DFT results

r2SCAN+rVV10 predicts that a free-standing (110) slab of tetragonal (P42/nmc) Hf0.5Zr0.5O2 with 6 cation layers (indices based on a 3.6 × 3.6 × 5.2 Å unit cell, layered Hf/Zr ordering, 2 adsorbed H2O per face, 26 Å² surface cell) (remark: not checked against measurements; it may have no barrier to the lower form; sensitive to the arrangement of H; only metastable; the k-mesh can miss a band edge) has an EA (bulk band edge, mean of both faces) of 1.23 eV.